Computed values

GGA-PBEsol run on α-Bi2O3 (P21/c), +1.6% biaxial strain in the (001) plane, other dimensions held finished: static dielectric constant ε_0 = 34.9; vs measured: unstrained Bi2O3 (P21/c): static permittivity 18.2 (298 K, at 2 MHz)
HSE run on Sc4CS3 (Cmmm) finished: Debye temperature Θ_D from the average sound velocity = 622.9 K
r²SCAN run on CsNaI2 (P4/nmm) finished: cell volume per atom = 48.1 A^3/atom
GGA-PBEsol run on MgZn3SeTe2S (Pm) finished: calculated min. direct gap = 0.286 eV
HSE run on TaRuIrAl (Pmmm) finished: formation energy per atom = -0.82 eV atom⁻¹
vdW-DF-cx run on YAlSi (I4_1md) finished: formation energy per atom = -0.66 eV atom⁻¹
r²SCAN run on Si4GeSn3 (R3m), (0001)-plane biaxial strain: -2% finished: frequency of the lowest Γ-point optical mode (negative values denote imaginary frequencies) = 35.40 cm^-1
SCAN run on Na3TaSe4 (I-42m) (remark: doubtful: it includes the strain energy of another functional's geometry) finished: formation energy per atom = -1.09 eV atom⁻¹
r²SCAN run on HfPtNiGa (P-6m2) finished: room-temperature resistivity = 23.5 uOhm cm
LDA run on In2Ga4PAs5 (Pmm2), uniaxially strained by -1.2% along [001] finished: strain energy E_s = 0.764 meV atom⁻¹, uniaxial stress (tension positive) = -0.859 GPa
SevenNet-0 (machine-learned potential) run on BaRh2GaAs (I4mm), biaxially strained by +1% in the (100) plane, cell otherwise fixed (remark: without LO-TO splitting) finished: highest-frequency Γ mode without LO–TO splitting = 221 cm^-1
GGA-PBEsol run on Heusler ScCu2In (Fm-3m), +1% biaxial strain in the (001) plane finished: N(E) within ~0.2 eV of E_F = 0.371 states/eV per atom, mean Fermi velocity ⟨v_F⟩ = 5.908 10⁵ m/s, strain energy E_s = 1.352 meV atom⁻¹, avg. in-plane stress (+ = tension) = 1.307 GPa